We ran CCSD(T)//PBE0-D3(BJ) on the gas-phase reaction SnMe3(NEt2) → SnHMe3 + EtN=CHMe (remark: not checked against measurements) and found that its reaction enthalpy at 298 K is 74.2 kJ/mol. When HfI4 adsorbed on a full inhibitor layer of bis(dimethylamino)dimethylsilane (bound by SiMe2(NMe2)2 + H* → SiC4H12N* + C2H7N; 2.1 per nm²) on a-SiO2 (4.1 OH/nm²) (1.45 nm² cell, gas at 10 Pa) is calculated with transition-state theory on HSE06-D3(BJ)//r2SCAN+rVV10 (remark: not checked against measurements; one patch of a glass that a learned potential made; the slab has a lower form; with estimated vibrations), the log10 of the equilibrium fractional coverage by the intact molecule, ignoring reactions (250 °C) is -5.4. We ran LAK on r2SCAN geometries on an O atom (bonded to 1 In and 2 Ga; 3.12 Å from the defect) at interstitial H (charge +1; as a hydroxyl; nearest metals Ga at 2.3 Å, Ga at 2.5 Å, Ga at 2.6 Å, In at 2.7 Å and In at 3.5 Å) in non-crystalline In–Ga–Zn oxide with [In]:[Ga]:[Zn] = 2:2:1 (remark: such values missed their lab check; a learned potential made the glass; includes a lasting rearrangement of the glass) and found that its quadrupole coupling C_Q of ¹⁷O is 4.65 MHz. When the gas-phase dissociative electron attachment e⁻ + Ta(NtBu)H2 → TaH2 + NtBu⁻ is calculated with PBE0-D3(BJ)//ωB97X-D3(BJ) (remark: not checked against measurements; a ground state's spin is unsure), the thermochemical threshold energy at 0 K is 6.03 eV. When the gas-phase dissociative ionization e⁻ + SeH(NEtMe) → Se(NEtMe)⁺ + H + 2 e⁻ is calculated with r2SCAN-D4//ωB97X-D3(BJ) (remark: not checked against measurements), the thermochemical threshold energy at 0 K is 10.22 eV. We ran r2SCAN + defect scattering theory on Se on a lattice site (Se_W) in W [Im-3m, No. 229] (remark: spin-orbit coupling would change it) and found that its residual resistivity in the dilute limit is 10.7 μΩ cm per at.%. We ran r2SCAN meta-GGA on interstitial Co in zinc-blende SiGe [F-43m] (an ordered alloy, net spin 2 μB at charge +1 and 3 μB at charge 0) and found that its mass-weighted displacement ΔQ between the charge states (+1/0) is 0.33 amu^½ Å and its largest displacement of an atom between the charge states (+1/0) is 0.01 Å. When the reaction Ru(CO)3(tmm·H)* + H2 → RuH(CO)3(tmm·H)* + H* (with that H on an atom that held the fragment, and then RuC7H8O3 leaves to the gas) on amorphous Ta2O5 with 4.7 OH per nm², carrying the product of O-H* + Ru(tmm)(CO)3 → O-Ru(CO)3(tmm·H)* (1.27 nm² cell) is calculated with rev-vdW-DF2//r2SCAN+rVV10 (remark: not checked against measurements; one patch of a glass that a learned potential made; the slab has a lower form), the activation barrier (from the adsorbed state) is 1.06 eV, the transition-state energy (relative to the separated reactants) is 0.80 eV, the reaction energy (from the separated reactants to the adsorbed products) is -0.80 eV, the reaction energy (from the separated reactants to the separated products) is 0.13 eV and the desorption energy of the gaseous product is 0.93 eV. We ran LAK on r2SCAN geometries on an O atom (bonded to 2 In and 1 Ga at 1.96 to 2.09 Å) in non-crystalline In–Ga–Zn oxide with [In]:[Ga]:[Zn] = 3:2:1 (defect-free, quenched sample 1) (remark: such values missed their lab check; a learned potential made the glass) and found that its quadrupole coupling C_Q of ¹⁷O is 4.53 MHz. When gaseous CrBr (name: chromium monobromide) is calculated with B2GP-PLYP-D3(BJ)//ωB97X-D3(BJ) (remark: not checked against measurements), the vertical ionization energy is 8.29 eV, the adiabatic ionization energy is 8.23 eV and the vertical electron affinity is 1.04 eV. When the gas-phase dissociative electron attachment e⁻ + RhH(PF3)4 → Rh(PF3)4⁻ + H is calculated with B2GP-PLYP-D3(BJ)//ωB97X-D3(BJ) (remark: not checked against measurements), the thermochemical threshold energy at 0 K is -0.94 eV. When Mo substituting for Ge (Mo_Ge) in cristobalite-like GeSe2 [I-42d, No. 122] is calculated with r2SCAN+rVV10 with HSE06 band edges (remark: less sure for a partly filled d or f shell; a charge may not be stable), the transition level above valence band (+2/+1) is 0.03 eV, the transition level below conduction band (+2/+1) is 2.35 eV, the transition level above valence band (0/-1) is 1.65 eV, the transition level below conduction band (0/-1) is 0.73 eV, the transition level above valence band (-1/-2) is 1.78 eV and the transition level below conduction band (-1/-2) is 0.60 eV. We ran r2SCAN meta-GGA on Cu on C's site in C [Fd-3m] (remark: this charge state isn't settled) and found that its Bader charge of the Cu atom (defect charge +1) is 0.69 e. When the perovskite modification of SrTiO3 ((111) film clamped to the lattice of SrIrO3, space group Cc, pseudocubic axes a ≤ b ≤ c) is calculated with DFT (PBEsol) (remark: the same calculation in r2SCAN+rVV10 missed its lab check; functionals disagree on how polar it is; the cell is polar, so this may be a frozen ferroelectric's response; its symmetry isn't settled; r2SCAN+rVV10 missed a lab check of how strain shifts anatase's soft mode; omits the quantum motion that keeps real SrTiO3 non-polar), the soft-mode frequency along a is 31 cm-1, the soft-mode frequency along b is 27 cm-1, the soft-mode frequency along c is 27 cm-1, the soft-mode share of the ionic permittivity along a is 0.23, the soft-mode share of the ionic permittivity along b is 0.49 and the soft-mode share of the ionic permittivity along c is 0.49. When a parallel bilayer of GaSe in AbbA AbbA stacking (sites lettered from the bottom, anions in capitals) is calculated with optB86b-vdW (remark: not checked against measurements; sensitive to the choice of valence shells), the energy relative to AbbA BccB stacking is 70.53 meV per unit cell and the interlayer spacing between the facing atomic planes is 3.865 Å. We ran r2SCAN meta-GGA on a Zn atom (bonded to 4 O and 1 H; to 4 O without the defect; 1.69 Å from the defect) at an O vacancy holding two H (charge 0; as two H on metals; the missing O was bonded to 2 In, 1 Ga and 1 Zn; nearest metals Zn at 1.9 Å, In at 2.2 Å, Ga at 2.3 Å, In at 2.6 Å and Zn at 3.1 Å) in non-crystalline In–Ga–Zn oxide with [In]:[Ga]:[Zn] = 2:1:2 (remark: such values missed their lab check; a learned potential made the glass; includes a lasting rearrangement of the glass) and found that its quadrupole coupling C_Q of ⁶⁷Zn is 9.8 MHz and its field-gradient asymmetry η is 0.69. When the reaction Ni(CH2CHCH2)(Cp)* → Ni(CH2CHCH2)* + (Cp)* on Ni/Si-terminated NiSi(010) (axes b < a < c) is calculated with RPBE//rev-vdW-DF2 (remark: this method puts whole depositions too far uphill), the reaction energy (each species adsorbed separately) is -1.95 eV. When the surface reaction SiFI3* → SiI3* + F* on the Si-terminated PtSi(011) surface (axes b < a < c) is calculated with harmonic transition-state theory on r2SCAN+rVV10//rev-vdW-DF2 (remark: the same calculation in rev-vdW-DF2 missed its lab check on barriers; the path may rise further; only an estimate, as no saddle converged; further bonds break past the saddle), the log10 of the reaction probability per collision from the gas (300 °C) is -0.4. We ran r2SCAN ΔSCF on HSE06 geometries on the mean line of the regular Si atoms inside the amorphous SiO2 on the channel's upper face in a stack of HfO2/nitrided SiO2 on Si(001) (remark: one small model of the interface; includes this model's interface dipole) and found that its core-level Si 2p binding energy (from the valence band maximum of Si, calibrated to one measured line) is 103.01 eV. We ran HSE06 hybrid DFT on Ta on Hf's site in monoclinic HfO2 [P21/c] (net spin 0 μB at charge +1 and 1 μB at charge 0) (remark: the host also self-traps holes; such energies were too low in their lab check) and found that its vertical emission energy if radiative (hole capture at charge 0) is 3.69 eV and its vertical photoionization energy (hole release from charge +1) is 5.42 eV. When initially bare anatase TiO2(101), after replacing 3.4 O per nm² by S (1.16 nm² cell) is calculated with r2SCAN+rVV10, the shift of the vacuum level from the unmodified surface (against the potential deep in the slab) is 0.61 eV. When paired Sc_Al substituents at the 180° DW on (10-10) in wz-AlN (the zigzag inversion boundary IDB*, charge 0, defect at (0.333, 0.667, 0) and (0.333, -0.333, 0) of the non-polar parent's cell, one defect per 93 Å² of wall) is calculated with LDA on r2SCAN+rVV10 geometries (remark: not checked against measurements), the binding energy to the wall (positive if they attract) is 0.134 eV and the size of its energy difference between the two domains is 0.000 eV. When an O atom (bonded to 1 In, 1 Ga and 2 Zn at 1.84 to 2.17 Å) in non-crystalline In–Ga–Zn oxide with [In]:[Ga]:[Zn] = 1:4:1 (defect-free, quenched sample 1) is calculated with r2SCAN with semicore states (remark: such values missed their lab check; a learned potential made the glass), the quadrupole coupling C_Q of ¹⁷O is -3.25 MHz. We ran LAK + Landauer transport on the Σ11 (113)[1-10] symmetric tilt grain boundary in rock-salt ZrN (remark: the same calculation in r2SCAN missed its lab check on pure metals' clean boundaries) and found that its specific resistance is 5.24 fΩ m², its mean electron reflection probability is 85.3 % and its Landauer conductance per area is 0.1629 ×10¹⁵ S/m². When the gas-phase reaction Ru(C2Me2)(CO)4 → Ru(CO)4 + butyne (C2Me2: 2-butyne, butyne: 2-butyne) is calculated with ωB97M-V//PBE0-D3(BJ) (remark: this method missed its lab check), the bond dissociation enthalpy at 298 K is 109.6 kJ/mol, the Gibbs energy of reaction at 298 K and 1 bar is 57 kJ/mol, the Gibbs energy of reaction at 500 K and 1 bar is 21 kJ/mol and the Gibbs energy of reaction at 700 K and 1 bar is -15 kJ/mol. We ran optB88-vdW//rev-vdW-DF2 on adsorbed CH3 on the Ru/Si-terminated (110) surface of CsCl-type RuSi (0.97 nm² cell) (remark: not checked against measurements; the surface itself rearranges; a forced packing, past saturation) and found that its mean adsorption energy per adsorbate (negative if bound) (11.3 per nm²) is -1.37 eV and its mean adsorption energy per adsorbate (negative if bound) (12.3 per nm²) is -1.20 eV. We ran rev-vdW-DF2 on an ordered monolayer of the alkene C14H25F3 (Si-H* + R-CH=CH2 → Si-CH2CH2R*, R = 12,12,12-trifluorododecyl) on H:Si(100)-(2×1) with one Si–H bond per dimer atom (3.38 molecules per nm², 2 per cell) (remark: this kind of calculation missed its lab check; such tilts were far too large) and found that its mean tilt of the tails from the surface normal is 51.5 degrees. We ran HSE06-D3(BJ)//r2SCAN+rVV10 on the reaction Ru(PhEt)(Et-chd) → Ru(PhEt)* + Et-chd (Ru(PhEt)(Et-chd) = (1-ethyl-1,4-cyclohexadiene)(ethylbenzene)ruthenium) at a full inhibitor layer of butanal (bound by butanal → C4H8O*; 0.9 per nm²) on a-Si3N4 with 4.3 NH2/nm² and 4.3 NH/nm² (1.16 nm² cell) (remark: not checked against measurements; its edge-sharing tetrahedra may be unusually reactive; one patch of a glass that a learned potential made; the slab has a lower form) and found that its reaction energy (from the separated reactants to the separated products) is 1.72 eV. We ran rev-vdW-DF2 on the decomposition of chemisorbed or physisorbed SiF2I to surface-bound SiF2 and I on Co/Si-terminated CoSi(100) (remark: not checked against measurements) and found that its reaction energy (each species adsorbed separately) is 0.18 eV. We ran RPBE//r2SCAN+rVV10 on the reaction Hf(NEtMe)4 → C12H31HfN4* + H* (by C-H scission, on the surface's metal atoms; Hf(NEtMe)4 = tetrakis(ethylmethylamido)hafnium) on Ru(0001)-(2×2)-O (0.25 ML, hcp sites) (1.01 nm² cell) (remark: r2SCAN+rVV10 missed its lab check on barriers; crowded by its periodic images) and found that its activation barrier (from the adsorbed state) is 0.13 eV and its transition-state energy (relative to the separated reactants) is 1.55 eV. When an O atom (neighbours Zn at 1.91 Å (which has 4 O), Zn at 1.97 Å (4 O), In at 2.15 Å (5 O), In at 2.36 Å (6 O); 2.5 Å from the defect) at an O vacancy holding one H (charge 0; as H on metal; the missing O was bonded to 1 In, 1 Ga and 2 Zn; nearest metals In at 1.7 Å, In at 2.2 Å, In at 2.3 Å, Zn at 2.9 Å and Ga at 3.4 Å) in non-crystalline In–Ga–Zn oxide with [In]:[Ga]:[Zn] = 4:2:3 is calculated with HSE06 on r2SCAN geometries (remark: a learned potential made the glass; this form is never the stable one in HSE06), the net s spin on the atom (in its PAW sphere) is 0.003 electrons and the net p spin on the atom (in its PAW sphere) is 0.038 electrons. We ran r2SCAN meta-GGA on an O vacancy (charge +1; the missing O was bonded to 1 In and 3 Zn; nearest metals In at 2.1 Å, Zn at 2.1 Å, Zn at 2.4 Å, Zn at 3.0 Å and Zn at 3.1 Å) in amorphous InGaZnO4 of low density (4.75 g/cm³) (remark: not checked against measurements; a learned potential made the glass; it may ionize in a larger cell; this form is never the stable one in HSE06) and found that its standard deviation of the whole ESR pattern from In, Ga and H hyperfine splittings is 499.6 mT, its standard deviation of the whole ESR pattern from In, Ga and H hyperfine splittings (without the nucleus that adds most) is 39.2 mT and its participation ratio of the spin (as a share of a cell of about 170 atoms) is 0.048.